DFT results

Task: estimate the r2SCAN+rVV10 result for a substrate-free HfO2 film 6 cation layers thick, cut parallel to the (100) plane of the non-polar Pbcn crystal (indexed on a 4.9 × 5.7 × 5.2 Å cell, with 1 HF taken up on each face per 30 Å² cell) (remark: not checked against measurements).
Answer: surface energy per unit area (mean of both faces, relative to the crystal and free HF at 0 K) 0.84 J m⁻², ΔE vs. bulk m-phase (P21/c) and free HF at 0 K 380.2 meV per cation, parent-crystal ΔE vs. bulk monoclinic (P21/c) 120.4 meV per cation and ΔE per adsorbed HF with respect to the clean film (negative when adsorption is favored) -2.793 eV

Task: estimate the LDA on r2SCAN+rVV10 geometries result for a vacuum-separated ZrO2 (110) slab containing 8 cation planes and constructed from the non-centrosymmetric orthorhombic structure (space group Pca2_1) (polar axis c, at +3% biaxial strain, bare) (remark: not checked against measurements).
Answer: surface energy per unit area (mean of both faces, relative to the equally strained crystal) 1.58 J m⁻², energy difference ΔE relative to the undeformed monoclinic (P21/c) bulk crystal 647.6 meV per cation, E_rel of the parent bulk at equal strain (ref. unstrained bulk m-phase, P21/c) 161.1 meV per cation and absolute vacuum-level difference between the two surfaces 0.00 eV